DFT results

monoclinic HfO2 in P21/c, Mg on Hf's site next to Zr on Hf's site, charge -2, atom: Mg with 7 O at 2.02 to 2.50 Å, part of the defect by r2SCAN ΔSCF (remark: such values missed their lab check, which had only other elements; the frozen core may make Mg's shifts 10 to 20% too large) => ΔEB(Mg 2p) relative to Mg_Hf (q = -2) 0.04 eV, initial-state contribution to the Mg 2p core-level shift relative to substitutional Mg on the Hf site in charge state -2 0.05 eV, final-state relaxation contribution to the Mg 2p BE shift (reference: Mg on the Hf sublattice at charge -2) -0.01 eV
4H-carborundum in P63mc, Mg–N complex (Mg(Si)–N(C)), 4H polytype, charge -1, on the Si site with 4 C at 1.88 to 1.89 Å and the C site with 4 Si at 1.88 to 1.90 Å, atom: Mg with 3 C at 2.07 to 2.09 Å and 1 N at 2.09 Å, part of the defect by HSE06 ΔSCF on r2SCAN geometries (remark: such values missed their lab check, which had only other elements; the frozen core may make Mg's shifts 10 to 20% too large) => ΔEB(Mg 2p) relative to Mg_Si (q = -2) 1.00 eV
beta-Si3N4 in P63/m, Mg on Si's site next to Ti on Si's site, charge -2, atom: Mg with 4 N at 1.94 to 1.95 Å, part of the defect by PBEsol ΔSCF on r2SCAN geometries (remark: such values missed their lab check, which had only other elements; the frozen core may make Mg's shifts 10 to 20% too large) => ΔEB(Mg 2p) relative to Mg_Si (q = -2) 0.15 eV
diamond (carbon), Mg–Sn complex (Mg(C)–Sn(C)), charge -2, atom: Mg with 9 C at 1.81 to 2.24 Å and 1 Sn at 2.29 Å, part of the defect by HSE06 ΔSCF on r2SCAN geometries (remark: such values missed their lab check, which had only other elements; one k-point can split like atoms by about 0.3 eV; the frozen core may make Mg's shifts 10 to 20% too large) => ΔEB(Mg 2p) relative to Mg_C (q = -2) 2.19 eV